Calculated properties

Calculations on NbO₆TiV [No. 8] (-1.5% (001) biaxial strain) with MACE-MPA-0 (machine-learned potential) yield an energy relative to the unstrained cell of 3.851 meV/atom and a mean in-plane stress, positive in tension of -3.283 GPa. Calculations on CdMgO₄Zn₂ [No. 156] (-1.5% (0001) biaxial strain) with PET-OMAD-S (machine-learned potential) yield an energy relative to the unstrained cell of 3.163 meV/atom and a mean in-plane stress, positive in tension of -2.701 GPa. With PBEsol, we obtain for zeta phase FeZn₁₃ (+0.8% (001) biaxial strain) (remark: doubtful) an energy relative to the unstrained cell of 0.933 meV/atom. With r2SCAN, we obtain for Al₂NP [No. 156] (+1% (0001) biaxial strain) an energy relative to the unstrained cell of 2.219 meV/atom and a mean in-plane stress, positive in tension of 2.433 GPa. Calculations on AlInMgO₄ [No. 160] (+4.5% shear, axes [112̄0] and [0001]) with PBE yield an energy relative to the unstrained cell of 5.088 meV/atom and a shear stress of 3.135 GPa. Calculations on AlBi₂In [No. 115] (+2.4% (001) biaxial strain, out-of-plane dimension fixed) with LDA yield an energy relative to the unstrained cell of 11.09 meV/atom and a mean in-plane stress, positive in tension of 2.039 GPa. Calculations on Ir₃Ru₄ [No. 156] ([112̄0] axis strained uniaxially by -0.75%) with PBEsol yield an energy relative to the unstrained cell of 1.392 meV/atom and a uniaxial stress, positive in tension of -4.299 GPa. With PET-OMAD-S+D3(BJ) (machine-learned potential), we obtain for AsBaFZn [No. 129] ([100] axis strained uniaxially by -1.6%) an energy relative to the unstrained cell of 1.511 meV/atom and a uniaxial stress, positive in tension of -1.515 GPa. With rigid-ion Morse (force field), we obtain for O₄SiTi [No. 65] (-0.5% (001) biaxial strain) an energy relative to the unstrained cell of 0.663 meV/atom and a mean in-plane stress, positive in tension of -2.300 GPa. With r2SCAN+rVV10, we obtain for Al3NSb2 [P3m1] (-3.6% biaxial strain in the (0001) plane) (remark: doubtful: it includes the strain energy of another functional's geometry) an energy relative to the unstrained cell of 14.71 meV/atom. Calculations on MoS₂Se₂W [No. 187] ([11̄00] axis strained uniaxially by -2%) with PBE+D3(BJ) yield an energy relative to the unstrained cell of 5.000 meV/atom and a uniaxial stress, positive in tension of -4.378 GPa. Calculations on O₅Ta₂ [No. 65] (+1.6% (001) biaxial strain, out-of-plane dimension fixed) with MACE-MPA-0+D3(BJ) (machine-learned potential) yield an energy relative to the unstrained cell of 11.34 meV/atom and a mean in-plane stress, positive in tension of 7.780 GPa. Calculations on Ba₂NbO₆V [No. 123] ([001] axis strained uniaxially by +1.5%) with MACE-MPA-0 (machine-learned potential) yield an energy relative to the unstrained cell of 1.272 meV/atom and a uniaxial stress, positive in tension of 1.957 GPa. Calculations on Hf₃O₈Zr [No. 111] (-1% (001) biaxial strain) with PET-MAD-S 1.6 (machine-learned potential) yield an energy relative to the unstrained cell of 4.220 meV/atom and a mean in-plane stress, positive in tension of -6.150 GPa. With PBE, we obtain for O₆Pb₂TiZr [No. 25] ([001] axis strained uniaxially by +1%) an energy relative to the unstrained cell of -0.020 meV/atom and a uniaxial stress, positive in tension of 0.162 GPa. Calculations on a sheet of MoSeTe (-3% uniaxial strain along a shortest lattice vector) with Stillinger-Weber (force field) yield an energy relative to the unstrained cell of 8.832 meV/atom and a uniaxial stress, positive in tension of -2.786 N/m. With PBEsol, we obtain for In₂Mg₅ [No. 12] (+3% (100) biaxial strain) (remark: doubtful) an energy relative to the unstrained cell of 8.407 meV/atom. With PET-OMat-S (machine-learned potential), we obtain for B20 GeRu [No. 198] (+1.5% (001) biaxial strain) an energy relative to the unstrained cell of 4.047 meV/atom and a mean in-plane stress, positive in tension of 2.956 GPa. Calculations on Ge₂Si₂TaTi₃ [No. 47] (-3% (100) biaxial strain) with MACE-MPA-0 (machine-learned potential) yield an energy relative to the unstrained cell of 16.00 meV/atom and a mean in-plane stress, positive in tension of -5.494 GPa. Calculations on InGaPAs [P3m1] (-3% uniaxial strain along [0001]) with PBE yield an energy relative to the unstrained cell of 8.818 meV/atom and a uniaxial stress, positive in tension of -3.713 GPa. With PBE, we obtain for GaIn₂O₆Sc [No. 146] (-1% (0001) biaxial strain) an energy relative to the unstrained cell of 2.698 meV/atom and a mean in-plane stress, positive in tension of -3.355 GPa. With MACE-MPA-0 (machine-learned potential), we obtain for a sheet of MoTe2 (+1% biaxial strain in its plane) an energy relative to the unstrained cell of 2.896 meV/atom and a mean in-plane stress, positive in tension of 1.263 N/m. Calculations on HfPtS₄ [No. 10] (-1.2% (100) biaxial strain) with rev-vdW-DF2 yield an energy relative to the unstrained cell of 2.882 meV/atom and a mean in-plane stress, positive in tension of -1.790 GPa. With PBE, we obtain for kesterite-type Cu₂MgS₄Sn (+3% (001) biaxial strain) an energy relative to the unstrained cell of 7.390 meV/atom and a mean in-plane stress, positive in tension of 1.871 GPa.